First-principles data

crystal	space group	case	functional	result
tetragonal La₃Al	I4/mmm	-	DFT (PBEsol)	DOS near EF (about ±0.2 eV) 1.237 states/eV per atom; ⟨vF⟩ 3.874 10⁵ m/s; Drude plasma energy ħω_p averaged over directions 4.541 eV; ħω_p,ab 4.710 eV; direction-averaged resistivity scaling figure of merit (ρ0λ) 10.85 10⁻¹⁶ Ω m²; ρλ figure of merit for basal-plane transport 10.07 10⁻¹⁶ Ω m²
orthorhombic MoPt	Pmma	-	LAK	DOS near EF (about ±0.2 eV) 0.593 states/eV per atom; ⟨vF⟩ 4.368 10⁵ m/s
CuAg3	Pm-3m	on the lattice of PdAg3	rMS-RPBEl	DOS near EF (about ±0.2 eV) 0.276 states/eV per atom
SbSeH	P-1	-	DFT-LDA	DOS near EF (about ±0.2 eV) 0.300 states/eV per atom
ScRhCu2	P4/mmm	-	TPSS	DOS near EF (about ±0.2 eV) 0.194 states/eV per atom
tetragonal Ta₂Se	P4/nmm	+3% biaxial strain in the (001) plane	vdW-DF	DOS near EF (about ±0.2 eV) 0.575 states/eV per atom; energy relative to the unstrained structure 29.82 meV atom⁻¹; average in-plane stress (tensile positive) 7.643 GPa
SrCuSn3	I4mm	-	DFT-LDA	DOS near EF (about ±0.2 eV) 0.293 states/eV per atom
tetragonal TaNi₂Ag	P4/mmm	-	HSE06 hybrid DFT	DOS near EF (about ±0.2 eV) 0.574 states/eV per atom; ⟨vF⟩ 3.508 10⁵ m/s
trigonal TiNb₂CN₂	P3m1	-	DFT (PBEsol)	DOS near EF (about ±0.2 eV) 0.557 states/eV per atom; spin polarization ratio near the Fermi energy 5.37 %; G_VRH 154.7 GPa; Hill-averaged Young's modulus 394.5 GPa; C11 533.3 GPa; C12 185.0 GPa
tetragonal Ni₂Cu₂Al	I4/mmm	-	r2SCAN meta-GGA	DOS near EF (about ±0.2 eV) 0.411 states/eV per atom
hexagonal MgHf₂B₆	P6/mmm	-	MS-B86bl	DOS near EF (about ±0.2 eV) 0.158 states/eV per atom
tetragonal Zr₅Zn	P4/mmm	-	DFT (PBEsol)	DOS near EF (about ±0.2 eV) 1.210 states/eV per atom
trigonal Sn₂SiC	P3m1	+1% uniaxial strain along [0001]	DFT (PBEsol)	DOS near EF (about ±0.2 eV) 0.204 states/eV per atom; ⟨vF⟩ 4.087 10⁵ m/s; energy relative to the unstrained structure 1.077 meV atom⁻¹; stress along the uniaxial loading direction (positive for tension) 1.538 GPa
rhombohedral BaNiSn₂	R-3m	-	r2SCAN+SOC	DOS near EF (about ±0.2 eV) 0.419 states/eV per atom; ⟨vF⟩ 5.798 10⁵ m/s
tetragonal Au₃AgCu₂	P4/mmm	-	r2SCAN meta-GGA	DOS near EF (about ±0.2 eV) 0.270 states/eV per atom
Fe2CoGe	P4/mmm	on the lattice of Fe2SiGe	DFT (PBEsol)	DOS near EF (about ±0.2 eV) 1.287 states/eV per atom; ⟨vF⟩ 1.810 10⁵ m/s; spin polarization ratio near the Fermi energy -48.58 %; largest local spin magnetic moment μ_spin 1.613 Bohr magnetons